Computed values

HSE06 hybrid DFT predicts that a (001)-oriented film of PtPd$_{3}$Ag$_{2}$ (about 8 Å thick (on the ordered crystal's own axes), with Au for the outermost Ag) has a DOS within ~0.2 eV of E$_{F}$ of 0.674 states/eV per atom.
rev-vdW-DF2 predicts that Mg2InBi [Pmmn] (remark: doubtful) has a DOS within ~0.2 eV of E$_{F}$ of 0.431 states/eV per atom.
HSE06 hybrid DFT predicts that a (10-10) slab of Pd$_{2}$Sn [P-62m] (12.8 Å film) has a DOS within ~0.2 eV of E$_{F}$ of 0.235 states/eV per atom.
HSE06 hybrid DFT gives a (10-10) slab of hR24-tungsten triboride (7.5 Å film) a DOS within ~0.2 eV of E$_{F}$ of 0.224 states/eV per atom.
WC predicts that a (100) slab of Ni$_{2}$HfGe$_{2}$ [I4/mmm] (7.6 Å film) has a DOS within ~0.2 eV of E$_{F}$ of 0.917 states/eV per atom.
HSE06 hybrid DFT predicts that a (100) slab of FeNi$_{4}$Al [C2/m] (11.4 Å film) has a DOS within ~0.2 eV of E$_{F}$ of 0.291 states/eV per atom, a degree of spin polarisation around E$_{F}$ of -12.15 % and a highest spin magnetic moment among all atomic sites of 3.402 μ_B.
HISS+SOC predicts that a (100)-oriented film of InBiS$_{2}$ (about 12 Å thick (on the ordered crystal's own axes), with O for the outermost S) has a DOS within ~0.2 eV of E$_{F}$ of 0.172 states/eV per atom.
HISS gives a (100) slab of SrAu$_{2}$ZnSn [I-4m2] (11.0 Å film) a DOS within ~0.2 eV of E$_{F}$ of 0.363 states/eV per atom.
r2SCAN meta-GGA gives the (010) surface of MgZr3Pt2PdIn2 [Amm2] (13.1 Å film) a DOS within ~0.2 eV of E$_{F}$ of 0.769 states/eV per atom.
HSE06 hybrid DFT gives a (10-11) slab of Ba$_{2}$Au$_{3}$ [R-3m] (12.2 Å film) a DOS within ~0.2 eV of E$_{F}$ of 0.522 states/eV per atom.
DFT (PBEsol) predicts that YRhNiB$_{2}$C [I-4m2] has a DOS within ~0.2 eV of E$_{F}$ of 0.205 states/eV per atom, an isotropic shear modulus μ (Hill approximation) of 84.06 GPa, an E$_{VRH}$ of 223.0 GPa, an elastic stiffness c11 of 319.3 GPa, an elastic stiffness c12 of 162.8 GPa and an elastic stiffness c13 of 154.4 GPa.
HSE06 hybrid DFT gives the (001) surface of CaIrIn4 [Pmma] (22.3 Å film) a DOS within ~0.2 eV of E$_{F}$ of 0.346 states/eV per atom.
HSE06 hybrid DFT predicts that a (001) slab of TiNb$_{2}$Si$_{6}$ [C222] (13.1 Å film) has a DOS within ~0.2 eV of E$_{F}$ of 0.466 states/eV per atom.
r²SCAN+D3(BJ)-ATM+SOC gives platinum monoboride [I4/mmm] a DOS within ~0.2 eV of E$_{F}$ of 0.097 states/eV per atom.
MGGAC predicts that a (11-20) slab of MoCo$_{3}$Si$_{5}$ [P3m1] (7.5 Å film) has a DOS within ~0.2 eV of E$_{F}$ of 0.428 states/eV per atom.
DFT (PBEsol) predicts that the (001) surface of Sc3GeTe2 [Fddd] (18.0 Å film) has a DOS within ~0.2 eV of E$_{F}$ of 0.458 states/eV per atom.
GAM gives a (0001) slab of Au$_{2}$AgZn$_{4}$ [R-3m] (13.8 Å film) a DOS within ~0.2 eV of E$_{F}$ of 0.296 states/eV per atom.
DFT (PBEsol) gives Ta$_{2}$CrS$_{5}$Se [Cm] a DOS within ~0.2 eV of E$_{F}$ of 0.416 states/eV per atom, a degree of spin polarisation around E$_{F}$ of -95.26 % and a highest spin magnetic moment among all atomic sites of 2.182 μ_B.
DFT (PBEsol) predicts that a (11-20) slab of YSc$_{2}$Pd$_{4}$Zn [R-3m] (9.1 Å film) has a DOS within ~0.2 eV of E$_{F}$ of 0.633 states/eV per atom.
HSE12s gives a (010) slab of Y$_{3}$Co$_{2}$Sn$_{3}$ [C2/m] (8.6 Å film) a DOS within ~0.2 eV of E$_{F}$ of 0.511 states/eV per atom.
DFT (PBEsol) gives a (10-10) slab of Ca$_{3}$IrIn$_{3}$Ge$_{2}$ [P-62m] (19.0 Å film) a DOS within ~0.2 eV of E$_{F}$ of 0.612 states/eV per atom.
r2SCAN meta-GGA gives a (10-11) slab of Zn$_{2}$InSb$_{2}$ [P-3m1] (13.4 Å film) a DOS within ~0.2 eV of E$_{F}$ of 0.351 states/eV per atom.
DFT (PBEsol) gives a (311) slab of L12 Fe$_{3}$Ge (5.4 Å film) a DOS within ~0.2 eV of E$_{F}$ of 0.837 states/eV per atom, a degree of spin polarisation around E$_{F}$ of -41.25 % and a highest spin magnetic moment among all atomic sites of 2.662 μ_B.
DFT (PBEsol) predicts that a (110) slab of TiPdNiSn [F-43m] (6.6 Å film) has a DOS within ~0.2 eV of E$_{F}$ of 0.977 states/eV per atom.
r2SCAN meta-GGA gives the (100) surface of Hf5CN4 [C2/m] (4.6 Å film) (remark: doubtful) a DOS within ~0.2 eV of E$_{F}$ of 0.401 states/eV per atom.
AM05 gives the (11-20) surface of LaNiO3 [R-3c] (8.1 Å film) a DOS within ~0.2 eV of E$_{F}$ of 0.615 states/eV per atom, a degree of spin polarisation around E$_{F}$ of -28.91 % and a highest spin magnetic moment among all atomic sites of 0.548 μ_B.
r2SCAN meta-GGA gives SrNiGe$_{2}$ [Cmcm] a DOS within ~0.2 eV of E$_{F}$ of 0.484 states/eV per atom.
optB86b-vdW gives a (001) slab of Sn$_{2}$HgBi$_{2}$ [P-1] (11.5 Å film) a DOS within ~0.2 eV of E$_{F}$ of 0.575 states/eV per atom.
r2SCAN meta-GGA gives Ta$_{2}$Co [I4/mcm] a DOS within ~0.2 eV of E$_{F}$ of 0.833 states/eV per atom.
MS-PBEl predicts that the (11-20) surface of BaMgZn2Ga2 [P-3m1] (8.8 Å film) has a DOS within ~0.2 eV of E$_{F}$ of 0.513 states/eV per atom.
optPBE-vdW gives a nanosheet of MnV$_{2}$S$_{6}$ [C2/m] (1 layer) (remark: doubtful) a DOS within ~0.2 eV of E$_{F}$ of 0.386 states/eV per atom, a degree of spin polarisation around E$_{F}$ of -48.84 % and a highest spin magnetic moment among all atomic sites of 1.982 μ_B.
HSE06 hybrid DFT predicts that a (10-10) slab of Hf$_{2}$AlB$_{6}$ [P6/mmm] (4.6 Å film) has a DOS within ~0.2 eV of E$_{F}$ of 0.323 states/eV per atom.